First-principles data

formula  symmetry  case  functional  remark  result
α-cristobalite SiO2(101) slab bearing 4.9 single silanols (≡Si-OH) per square nanometer of surface  -  band of the Si-O stretch of O bonded to In and Si (one mode per cell) at the reacting site before the step In-O-H* + HfCl4 → In-O-HfCl3* + HCl (earlier: InMe3 binds at O-H and loses Me as CH4, then H2O replaces the grafted group's Me with OH, releasing CH4 (twice)), 1.6 nm² cell  PBEsol  -  average length of the bonds undergoing the stretching vibration 1.601 angstrom
outward diffusion of S at the Ir(111) surface  -  1.7 S atoms/nm², from its most stable site 2.15 to 4.3 Å deep to that up to 2.15 Å deep  BEEF-vdW on rescaled rev-vdW-DF2 geometries  not checked against measurements; a host atom moved far off its site; the saddle leads to a state with a displaced host atom; not the effective barrier, as the route passes a lower minimum that would trap the atom  transition-state energy relative to the initial state, excluding zero-point energy 0.06 eV
monoclinic HfO2  -  pair made of a N dopant on an O site and a Ti dopant on a Hf site, charge 0, spin 1/2, on the O site with 3 Hf at a mean 2.08 Å, about C1 symmetry, nucleus: O with 3 Hf at 2.04 to 2.14 Å, 2.8 Å from the atom with the most spin  HSE06  this charge is never the stable one  smallest-magnitude principal value of the ¹⁷O hyperfine tensor -1.98 MHz; ¹⁷O HFC principal value A_ii (second largest in magnitude) -2.18 MHz; largest-magnitude principal value of the ¹⁷O hyperfine tensor -14.1 MHz; core-polarisation term of the isotropic ¹⁷O HFCC 3.17 MHz
elementary step AlH2(hfac)* → hfac* + AlH2* over Cu(111)  -  hfac: hexafluoroacetylacetonate  RPBE//rev-vdW-DF2  DFT didn't follow the whole path; the top lies below the separated reactants or products  transition-state energy relative to the gas-phase reactant 1.72 eV
monoclinic ZrO2  -  pair made of a Ga dopant on a Zr site and an O monovacancy, charge -2, spin 1/2, on the O site with 3 Zr at a mean 2.09 Å, about C1 symmetry, nucleus: Zr with 6 O at 2.11 to 2.26 Å, with the most spin  PBEsol on HSE06 geometries  hardly checked against measurements for such a metal; much of the isotropic part may be the PAW potential's error; the isotropic part is numerically unsure by about 3 MHz; the orbital term is left out, and may be large; the isotropic part lacks core polarization  isotropic hyperfine parameter a for zirconium-91 39.1 MHz
HfSiO4  I41/amd  pair made of a B dopant on a Si site and a P dopant on a Si site, charge 0, atom: O with 1 P at 1.54 Å and 2 Hf at 2.22 to 2.32 Å, 1.5 Å from the defect  HSE06 ΔSCF on r2SCAN geometries  such values missed their lab check  O 1s core-level shift relative to the perfect crystal 1.20 eV
single H atom on the Rh(211) surface bearing 2.2 CH3C5H4 per nm²  -  1.78 nm² cell  RPBE//rev-vdW-DF2  the same calculation in rev-vdW-DF2 missed its lab check on clean surfaces; the clean surface's cell may differ in width  ΔΔE_ads vs. clean surface (positive = weaker binding) 0.11 eV
amorphous Al2O3 with 7.2 OH per nm²  -  N atom (in C16H41HfN4; bonded to H, 2 C and Hf) of reacted Hf(NEt2)4 (turned into C16H41HfN4 (with H from the slab, on O)), coverage 0.45 per nm²  HSE06 ΔSCF on r2SCAN+rVV10 geometries  its lab check passed, but had no case like this; one small patch, and a learned potential made the glass; the surface is metastable, as it has a lower form; other products may be lower  N 1s BE (vs. E_vac of the adsorbate-free surface, one-point calibration to experiment) 404.30 eV